formula & space group & case & experiment & theory & net magnetization [μB/atom] \\
\hline
Al$_3$Co$_2$(10-11) slab & No. 166 & 4.7 Å film & - & r2SCAN+rVV10 & 0.54 \\
rock-salt neodymium nitride & - & - & saturation moment per atom 1.55 μB (NaCl type, 0 K) & PBEsol+SOC & 1.47 \\
C$_4$CrTa$_2$Zr & No. 12 & - & - & r2SCAN+rVV10 & 0.30 \\
AgCoHf$_4$ & No. 123 & - & - & r²SCAN & 0.18 \\